With r2SCAN meta-GGA, we obtain for tetragonal LaOs2Si2 (I4/mmm, tetragonal) a density of states within about 0.2 eV of the Fermi energy of 0.440 states/eV per atom, an intraband plasma frequency ω_p (isotropic average) of 4.197 eV, an in-plane Drude plasma frequency of 3.398 eV, a c-axis unscreened plasma energy of 5.454 eV, a ⟨ρλ⟩ (orientational average) of 16.58 10⁻¹⁶ Ω m² and a basal-plane ρλ of 24.34 10⁻¹⁶ Ω m².

Calculations on tetragonal MgAg2SiSe4 (I-42m, tetragonal) with HSE06 hybrid DFT yield a formation energy per atom of -0.62 eV per atom.